First-principles data

[HSE12] Li3AgPb4Te4F4 [I-42m] (remark: doubtful: it includes the strain energy of another functional's geometry): energy of mixing from AgPbTeF and LiPbTeF in the P4/nmm structure = -3.584 meV/atom